Computed values

Compound, Symmetry, Functional, Result
epsilon-TaN, P-62m, r2SCAN meta-GGA, Ta 5d PDOS at EF (states/eV/Ta atom) 0.13; N 2p PDOS at EF (states/eV/N atom) 0.021
Zr2Te3, C2/m, r2SCAN+rVV10, Zr 4d PDOS at EF (states/eV/Zr atom) 0.99; Te 5s PDOS at EF (states/eV/Te atom) 0.009; Te 5p PDOS at EF (states/eV/Te atom) 0.11
GaNbNi2, P63/mmc, r2SCAN meta-GGA, Ni 3d PDOS at EF (states/eV/Ni atom) 0.58; Nb 4d PDOS at EF (states/eV/Nb atom) 0.83; Ga 4s PDOS at EF (states/eV/Ga atom) 0.009; Ga 4p PDOS at EF (states/eV/Ga atom) 0.30
Pt2UGe2, P4/nmm, r2SCAN meta-GGA, U 6d PDOS at EF (states/eV/U atom) 0.47; U 5f PDOS at EF (states/eV/U atom) 0.65; Pt 5d PDOS at EF (states/eV/Pt atom) 0.25; Ge 4s PDOS at EF (states/eV/Ge atom) 0.043; Ge 4p PDOS at EF (states/eV/Ge atom) 0.23
Au14AgGe, Amm2, r2SCAN meta-GGA, Ag 4d PDOS at EF (states/eV/Ag atom) 0.066; Au 5d PDOS at EF (states/eV/Au atom) 0.11; Ge 4s PDOS at EF (states/eV/Ge atom) 0.11; Ge 4p PDOS at EF (states/eV/Ge atom) 0.73
Zn12AuCu6, R-3, r2SCAN meta-GGA, Cu 3d PDOS at EF (states/eV/Cu atom) 0.059; Au 5d PDOS at EF (states/eV/Au atom) 0.050; Zn 3d PDOS at EF (states/eV/Zn atom) 0.005
Zn3RuSr, Pm-3m, r2SCAN meta-GGA, Sr 4d PDOS at EF (states/eV/Sr atom) 0.43; Ru 4d PDOS at EF (states/eV/Ru atom) 0.38; Zn 3d PDOS at EF (states/eV/Zn atom) 0.012
FeCr2B2, P4/mbm, r2SCAN meta-GGA, Cr 3d PDOS at EF (states/eV/Cr atom) 0.99; Fe 3d PDOS at EF (states/eV/Fe atom) 0.42; B 2p PDOS at EF (states/eV/B atom) 0.052
Zn3Pd8La3, C2/m, r2SCAN meta-GGA, La 5d PDOS at EF (states/eV/La atom) 0.76; La 4f PDOS at EF (states/eV/La atom) 0.087; Pd 4d PDOS at EF (states/eV/Pd atom) 0.21; Zn 3d PDOS at EF (states/eV/Zn atom) 0.012
Sn2Ti, I4/mcm, r2SCAN meta-GGA, Ti 3d PDOS at EF (states/eV/Ti atom) 0.54; Sn 5s PDOS at EF (states/eV/Sn atom) 0.045; Sn 5p PDOS at EF (states/eV/Sn atom) 0.22
Al3Zr5, I4/mcm, r2SCAN meta-GGA, Zr 4d PDOS at EF (states/eV/Zr atom) 0.83; Al 3p PDOS at EF (states/eV/Al atom) 0.17
CaIr2Zn9, I41/amd, r2SCAN meta-GGA, Ca 3d PDOS at EF (states/eV/Ca atom) 0.42; Ir 5d PDOS at EF (states/eV/Ir atom) 0.51; Zn 3d PDOS at EF (states/eV/Zn atom) 0.010
Y2TiPt3Al4, P-4m2, r2SCAN meta-GGA, Y 4d PDOS at EF (states/eV/Y atom) 0.73; Ti 3d PDOS at EF (states/eV/Ti atom) 1.66; Pt 5d PDOS at EF (states/eV/Pt atom) 0.30; Al 3p PDOS at EF (states/eV/Al atom) 0.51
Sc2Co3Al9, Cmcm, r2SCAN meta-GGA, Sc 3d PDOS at EF (states/eV/Sc atom) 0.69; Co 3d PDOS at EF (states/eV/Co atom) 0.63; Al 3p PDOS at EF (states/eV/Al atom) 0.21
Cr3GeN, P-421m, r2SCAN meta-GGA, Cr 3d PDOS at EF (states/eV/Cr atom) 0.59; Ge 4s PDOS at EF (states/eV/Ge atom) 0.081; Ge 4p PDOS at EF (states/eV/Ge atom) 0.30; N 2p PDOS at EF (states/eV/N atom) 0.060
Sr4P, Pm-3m, r2SCAN+rVV10, Sr 4d PDOS at EF (states/eV/Sr atom) 0.51; P 3p PDOS at EF (states/eV/P atom) 0.16
Pd2La3Ca2, C2/m, r2SCAN meta-GGA, Ca 3d PDOS at EF (states/eV/Ca atom) 0.37; La 5d PDOS at EF (states/eV/La atom) 0.99; La 4f PDOS at EF (states/eV/La atom) 0.085; Pd 4d PDOS at EF (states/eV/Pd atom) 0.092
ScNiAl3, P21/m, r2SCAN meta-GGA, Sc 3d PDOS at EF (states/eV/Sc atom) 0.78; Ni 3d PDOS at EF (states/eV/Ni atom) 0.32; Al 3p PDOS at EF (states/eV/Al atom) 0.24
Y2NiIr, Fm-3m, r2SCAN meta-GGA, Y 4d PDOS at EF (states/eV/Y atom) 0.39; Ni 3d PDOS at EF (states/eV/Ni atom) 0.50; Ir 5d PDOS at EF (states/eV/Ir atom) 0.36
NpTl2RbCl8, P2/m, r2SCAN+rVV10, Tl 6s PDOS at EF (states/eV/Tl atom) 0.30; Tl 6p PDOS at EF (states/eV/Tl atom) 0.021; Np 6d PDOS at EF (states/eV/Np atom) 0.040; Np 5f PDOS at EF (states/eV/Np atom) 0.25; Cl 3p PDOS at EF (states/eV/Cl atom) 0.13
Zr5Ru4Rh, P4/mmm, r2SCAN meta-GGA, Zr 4d PDOS at EF (states/eV/Zr atom) 0.33; Ru 4d PDOS at EF (states/eV/Ru atom) 0.27; Rh 4d PDOS at EF (states/eV/Rh atom) 0.49
LaPt2CuGa2, Cmmm, r2SCAN meta-GGA, La 5d PDOS at EF (states/eV/La atom) 0.84; La 4f PDOS at EF (states/eV/La atom) 0.086; Pt 5d PDOS at EF (states/eV/Pt atom) 0.26; Cu 3d PDOS at EF (states/eV/Cu atom) 0.20; Ga 4s PDOS at EF (states/eV/Ga atom) 0.062; Ga 4p PDOS at EF (states/eV/Ga atom) 0.37
MgPd4Au, Cmmm, r2SCAN meta-GGA, Pd 4d PDOS at EF (states/eV/Pd atom) 0.68; Au 5d PDOS at EF (states/eV/Au atom) 0.17
AgCu2PdSc4, R-3m, r2SCAN meta-GGA, Sc 3d PDOS at EF (states/eV/Sc atom) 0.82; Pd 4d PDOS at EF (states/eV/Pd atom) 0.16; Cu 3d PDOS at EF (states/eV/Cu atom) 0.12; Ag 4d PDOS at EF (states/eV/Ag atom) 0.072
Rh8CoFe2, C2/m, r2SCAN meta-GGA, Fe 3d PDOS at EF (states/eV/Fe atom) 0.63; Co 3d PDOS at EF (states/eV/Co atom) 1.09; Rh 4d PDOS at EF (states/eV/Rh atom) 0.96
Ga3Hf4, P6/mmm, r2SCAN meta-GGA, Hf 5d PDOS at EF (states/eV/Hf atom) 0.38; Ga 4s PDOS at EF (states/eV/Ga atom) 0.009; Ga 4p PDOS at EF (states/eV/Ga atom) 0.077
Ru2Ba2P2N, C2/m, r2SCAN meta-GGA, Ba 5d PDOS at EF (states/eV/Ba atom) 0.25; Ru 4d PDOS at EF (states/eV/Ru atom) 0.72; P 3p PDOS at EF (states/eV/P atom) 0.23; N 2p PDOS at EF (states/eV/N atom) 0.25
Zn2Pt3Mo, P4/mmm, r2SCAN meta-GGA, Mo 4d PDOS at EF (states/eV/Mo atom) 1.10; Pt 5d PDOS at EF (states/eV/Pt atom) 0.30; Zn 3d PDOS at EF (states/eV/Zn atom) 0.010
In2Au5Ba, Pnma, r2SCAN meta-GGA, Ba 5d PDOS at EF (states/eV/Ba atom) 0.44; Au 5d PDOS at EF (states/eV/Au atom) 0.073; In 5s PDOS at EF (states/eV/In atom) 0.097; In 5p PDOS at EF (states/eV/In atom) 0.53
La2Ir4ZnGe3, P-4m2, r2SCAN meta-GGA, La 5d PDOS at EF (states/eV/La atom) 0.83; La 4f PDOS at EF (states/eV/La atom) 0.11; Ir 5d PDOS at EF (states/eV/Ir atom) 0.48; Zn 3d PDOS at EF (states/eV/Zn atom) 0.019; Ge 4s PDOS at EF (states/eV/Ge atom) 0.048; Ge 4p PDOS at EF (states/eV/Ge atom) 0.49
Ir6MgSc5, Immm, r2SCAN meta-GGA, Sc 3d PDOS at EF (states/eV/Sc atom) 0.22; Ir 5d PDOS at EF (states/eV/Ir atom) 0.14
AlZn4Cu4, I4/mmm, r2SCAN meta-GGA, Cu 3d PDOS at EF (states/eV/Cu atom) 0.068; Zn 3d PDOS at EF (states/eV/Zn atom) 0.007; Al 3p PDOS at EF (states/eV/Al atom) 0.41